- Ni2CuIn [I4/mmm, tetragonal], (100) surface plane, 7.7 Å thin film: DFT (PBEsol) computed band gap 0.00 eV
- W3S4Se2 [Amm2, orthorhombic]: SG4 computed band gap 1.05 eV
- BeCdSSe [P3m1, trigonal]: HISS computed band gap 2.46 eV
- BaGa [I4/mmm, tetragonal]: DFT (PBEsol) computed band gap 0.00 eV